First-principles data

Ta3W5 (space group Cmmm)
functional: EAM (force field)
lowest optical phonon at the zone centre (negative if imaginary): 100.9 cm⁻¹

Ga2AlBSb4 (space group P-42m)
functional: DFT-LDA
lowest optical phonon at the zone centre (negative if imaginary): 54.75 cm⁻¹

CsCl-type MnPd, under biaxial strain of +2.4% in the (001) plane, other dimensions fixed
functional: r2SCAN meta-GGA
remark: not the ground state
lowest optical phonon at the zone centre (negative if imaginary): 181.3 cm⁻¹

AgCuTlInTe4 (space group I-4)
functional: r2SCAN meta-GGA
lowest optical phonon at the zone centre (negative if imaginary): 33.79 cm⁻¹

CaPdAlSi2 (space group I-4m2), +1.2% equibiaxial strain in (100)
functional: SevenNet-l3i5 (machine-learned potential)
lowest optical phonon at the zone centre (negative if imaginary): -34.77 cm⁻¹

In3AlSb2As2 (space group C2)
functional: DFT (PBEsol)
lowest optical phonon at the zone centre (negative if imaginary): 45.88 cm⁻¹

AgGaGeO4 (space group I-4)
functional: MACE-MPA-0 (machine-learned potential)
lowest optical phonon at the zone centre (negative if imaginary): 51.15 cm⁻¹

NbPd2 (space group Immm), -2% equibiaxial strain in (100)
functional: DFT (PBEsol)
lowest optical phonon at the zone centre (negative if imaginary): 145.3 cm⁻¹

beta-MoB, under biaxial strain of +1.6% in the (001) plane, other dimensions fixed
functional: r2SCAN meta-GGA
lowest optical phonon at the zone centre (negative if imaginary): 177.0 cm⁻¹

NiAs-type SnCu, +1% equibiaxial strain in (0001)
functional: HISS
lowest optical phonon at the zone centre (negative if imaginary): 93.38 cm⁻¹

CdTe, [001], [110] shear strain component = +4.5%
functional: r2SCAN meta-GGA
lowest optical phonon at the zone centre (negative if imaginary): 134.5 cm⁻¹

NbVO5 (space group Ama2), +2.4% equibiaxial strain in (001)
functional: r2SCAN meta-GGA
lowest optical phonon at the zone centre (negative if imaginary): 33.54 cm⁻¹
mean electronic relative permittivity: 3.426
long-wavelength refractive index (mean over directions): 1.851

InCuSe2 (space group R-3m), cell parameters taken from YCuSe2
functional: DFT (PBEsol)
lowest optical phonon at the zone centre (negative if imaginary): 63.54 cm⁻¹

BaGa4Zn3 (space group P4/mmm)
functional: PET-OMat-S (machine-learned potential)
lowest optical phonon at the zone centre (negative if imaginary): 24.27 cm⁻¹

Ti2CoAl3 (space group R-3m), P = 8 GPa
functional: r2SCAN meta-GGA
lowest optical phonon at the zone centre (negative if imaginary): 126.9 cm⁻¹

AlPGeS (space group P3m1), cell parameters taken from AlPSiS
functional: DFT-LDA
lowest optical phonon at the zone centre (negative if imaginary): 76.45 cm⁻¹